crystal; system; functional; remark; energy above the polar Pca2_1 film [meV per formula unit]
barium-doped ZrO2 in the polar Pca2_1 phase, Ba on 3.12% of cation sites with compensating V_O on 1.56% of O sites; clamped to the polar phase's (111) plane at -2% biaxial strain, in its own lowest orientation, one quasi-random Zr31BaO63 cell; r2SCAN+rVV10; not checked against measurements; 0.0